Q: What does scalar-relativistic MP2 give for a free pair of neutral yttrium and tellurium atoms (lowest electronic state found, relative to the separated-atom limit) (remark: not checked against measurements; less sure, as one determinant describes the pair poorly)?
A: The energy relative to the separated atoms at R = 1.5 Å is 38.24 eV.

Q: What does scalar-relativistic r2SCAN give for an isolated pair of neutral F and I atoms (lowest electronic state found, relative to the separate atoms) (remark: not checked against measurements)?
A: The energy relative to the separated atoms at R = 0.2 Å is 8661.6 eV, the energy relative to the separated atoms at R = 0.25 Å is 5334.4 eV, the energy relative to the separated atoms at R = 0.3 Å is 3524.3 eV, the energy relative to the separated atoms at R = 0.35 Å is 2455.9 eV, the energy relative to the separated atoms at R = 0.4 Å is 1759.1 eV and the energy relative to the separated atoms at R = 0.45 Å is 1273.7 eV.

Task: estimate the scalar-relativistic MP2 result for a free pair of neutral arsenic and mercury atoms (lowest electronic state found, relative to the separated-atom limit) (remark: not checked against measurements).
Answer: energy relative to the separated atoms at R = 1.8 Å 6.246 eV, energy relative to the separated atoms at R = 2 Å 2.591 eV, energy relative to the separated atoms at R = 2.2 Å 1.299 eV, energy relative to the separated atoms at R = 2.4 Å 0.658 eV, energy relative to the separated atoms at R = 2.6 Å 0.326 eV and energy relative to the separated atoms at R = 2.8 Å 0.160 eV

Q: What does scalar-relativistic LDA give for a free pair of neutral manganese and nickel atoms (lowest electronic state found, relative to the separated-atom limit) (remark: not checked against measurements)?
A: The energy relative to the separated atoms at R = 1.2 Å is 20.11 eV, the energy relative to the separated atoms at R = 1.3 Å is 10.81 eV, the energy relative to the separated atoms at R = 1.4 Å is 4.932 eV, the energy relative to the separated atoms at R = 1.5 Å is 1.257 eV, the energy relative to the separated atoms at R = 1.6 Å is -0.962 eV and the energy relative to the separated atoms at R = 1.8 Å is -2.976 eV.